compound, space group, theory, result
monoclinic Gd(SO4)Cl, P21/c, r²SCAN, n(Gd 5d) per atom summed over filled states 1.2; Gd 5d-band center vs. VBM (occupied states) -4.02 eV; n(Gd 4f) per atom summed over filled states 7.1; Gd 4f-band center vs. VBM (occupied states) -3.61 eV; n(S 3p) per atom summed over filled states 1.2; S 3p-band center vs. VBM (occupied states) -7.05 eV
cubic NiSbSe, P213, r²SCAN, n(Ni 3d) per atom summed over filled states 8.8; occupied Ni 3d band centre relative to EF -2.29 eV; n(Sb 5s) per atom summed over filled states 1.8; occupied Sb 5s band centre relative to EF -9.49 eV; n(Sb 5p) per atom summed over filled states 3.1; occupied Sb 5p band centre relative to EF -3.81 eV
triclinic C16H10CdN6S2, P-1, r2SCAN+rVV10, n(H 1s) per atom summed over filled states 0.7; H 1s-band center vs. VBM (occupied states) -6.01 eV; n(S 3p) per atom summed over filled states 4.4; S 3p-band center vs. VBM (occupied states) -1.77 eV
rhombohedral C12H24Al2F12N24Zn3, R-3, r2SCAN+rVV10, n(Zn 3d) per atom summed over filled states 10; Zn 3d-band center vs. VBM (occupied states) -4.64 eV; n(Al 3p) per atom summed over filled states 0.5; Al 3p-band center vs. VBM (occupied states) -4.88 eV; n(C 2p) per atom summed over filled states 2.2; C 2p-band center vs. VBM (occupied states) -6.27 eV
orthorhombic yttrium zirconium sulfide (Y2Zr2S7), Imm2, r²SCAN, n(Y 4d) per atom summed over filled states 1.8; n(Zr 4d) per atom summed over filled states 2.6; n(S 3p) per atom summed over filled states 4.7; S 3p-band center vs. VBM (occupied states) -3.00 eV
monoclinic vanadium oxide (V6O13), C2/m, r2SCAN+U, n(V 3d) per atom summed over filled states 2.9; occupied V 3d band centre relative to EF -4.42 eV; n(O 2p) per atom summed over filled states 4.8; occupied O 2p band centre relative to EF -4.35 eV
RhZn2, I41/amd, r²SCAN, n(Rh 4d) per atom summed over filled states 8.8; occupied Rh 4d band centre relative to EF -2.29 eV; n(Zn 3d) per atom summed over filled states 10; occupied Zn 3d band centre relative to EF -7.48 eV
monoclinic rubidium chromium iodide (RbCrI3), C2/c, r2SCAN+U+rVV10, n(Rb 4p) per atom summed over filled states 6.0; Rb 4p-band center vs. VBM (occupied states) -11.16 eV; n(Cr 3d) per atom summed over filled states 4.7; Cr 3d-band center vs. VBM (occupied states) -1.98 eV; n(I 5p) per atom summed over filled states 5.5; I 5p-band center vs. VBM (occupied states) -2.50 eV
orthorhombic YZr2RhPt2Zn3, Amm2, r²SCAN, n(Y 4d) per atom summed over filled states 2.4; occupied Y 4d band centre relative to EF -2.72 eV; n(Zr 4d) per atom summed over filled states 3.1; occupied Zr 4d band centre relative to EF -2.54 eV; n(Rh 4d) per atom summed over filled states 8.7; occupied Rh 4d band centre relative to EF -2.45 eV
hexagonal hafnium gold antimonide (Hf6AuSb2), P-62m, r²SCAN, n(Sb 5p) per atom summed over filled states 3.6; occupied Sb 5p band centre relative to EF -4.03 eV
LaMg11, I41/amd, r²SCAN, n(La 5d) per atom summed over filled states 3.0; occupied La 5d band centre relative to EF -1.25 eV; n(La 4f) per atom summed over filled states 0.1; occupied La 4f band centre relative to EF -0.90 eV
monoclinic Cs2SbHCl6, Cm, r2SCAN+rVV10, n(Cs 5p) per atom summed over filled states 6.0; Cs 5p-band center vs. VBM (occupied states) -7.13 eV; n(Sb 5s) per atom summed over filled states 1.9; Sb 5s-band center vs. VBM (occupied states) -7.23 eV; n(Sb 5p) per atom summed over filled states 2.0; n(H 1s) per atom summed over filled states 0.5